First-principles data

## free-standing defect-free H-phase WSe2 monolayer with one Co adatom, at 6% biaxial tensile strain, where the adatom comes to rest
r2SCAN+rVV10 results
remark: the spin state depends on the k-mesh
Co magnetic moment (Hirshfeld): 1.90 μ_B
net spin moment: 3 μ_B

## one Co atom on free-standing pristine monolayer 1T-PtS2, where it lands
r2SCAN+rVV10 results
remark: the spin state depends on the k-mesh
Co magnetic moment (Hirshfeld): 2.03 μ_B
net spin moment: 3 μ_B